Simulation summary

MACE-MPA-0 (machine-learned potential) gives PbSi9 (No. 119) a Hill shear modulus of 32.80 GPa, a Hill-averaged Young's modulus of 85.63 GPa, an elastic stiffness c11 of 128.8 GPa, an elastic stiffness c12 of 31.69 GPa, an elastic stiffness c13 of 57.79 GPa and an elastic stiffness c33 of 107.5 GPa. DFT (PBE) gives H4CoO2BrCl (No. 8) (spins ferromagnetic) a max. atomic spin moment m_s of 2.547 μB.